With r2SCAN, we obtain for Ge2HgS2Te (P-3m1) (at 1.5 GPa) a density of electronic states g(E) within roughly 0.2 eV on either side of the Fermi level of 0.160 states/eV per atom.
With PET-OMAD-S+D3(BJ) (machine-learned potential), we obtain for Bi₂Sb₂Se₃ (R-3m, rhombohedral) a single-crystal elastic constant C44 of 38.20 GPa and a polycrystalline Poisson's ratio ν (Hill average) of 0.313.
Calculations on Au4Ga4Se7Te (P3m1) with LDA yield a density of electronic states g(E) within roughly 0.4 eV on either side of the Fermi level of 0.503 states/eV per atom.
With MACE-MPA-0 (machine-learned potential), we obtain for VRuNiPt (Pmmm, orthorhombic) a VRH shear modulus G of 133.2 GPa, an E_Hill of 338.5 GPa, a polycrystalline Poisson's ratio ν (Hill average) of 0.270, a polycrystalline longitudinal sound velocity of 5.786 km/s, a transverse wave speed cT in a polycrystalline solid of 3.246 km/s and an elastic-constant Debye temperature TD of 453.7 K.